amorphous indium-zinc oxide (1:2 In:Zn), O atom (bonded to 3 In and 1 Zn at 2.00 to 2.17 Å), defect-free, quenched sample 7 by r2SCAN with semicore states (remark: such values missed their lab check; a learned potential made the glass) => quadrupole coupling C_Q of ¹⁷O 1.53 MHz
Ta in No. 229, H interstitial at the 1/2⟨111⟩ 71° mixed dislocation, Burgers vector 1/2⟨111⟩, line along ⟨111⟩, glide plane (110), one defect per 8.5 Å of line by PBEsol => distance from H to its nearest atom (at the core) 1.97 Å, Löwdin charge of H (at the core) -0.12 e, distance of its best site from the core's centre 2.3 Å, excess Voronoi volume of its best site in the clean core 5.6 %
anatase TiO2, substitutional magnesium on the titanium site (MgTi), net spin 1 μB at charge +1 and 0 μB at charge 0 by HSE06 + one-dimensional multiphonon theory (remark: the same atoms are lower as another defect; the host also self-traps holes; from an extrapolated curve; such values missed their lab check badly, and real capture can be far faster) => direct multiphonon capture cross-section at 300 K (hole capture at charge 0) 3.4e-15 cm², direct multiphonon capture cross-section at 150 K (hole capture at charge 0) 3.9e-15 cm², direct multiphonon capture cross-section at 450 K (hole capture at charge 0) 3.3e-15 cm², direct multiphonon capture coefficient at 300 K (hole capture at charge 0) 3.3e-08 cm³/s, activation energy of the capture cross-section near 300 K (hole capture at charge 0) 0.00 eV
Ta4N5 in No. 87, interstitial platinum diffusion by r²SCAN => Bader charge of Pt (in the lowest state) -0.05 e, magnetic moment of Pt (in the lowest state) 0 μB, relaxation volume (in the lowest state) 10.8 Å³, shortest Pt-N distance (in the lowest state) 1.99 Å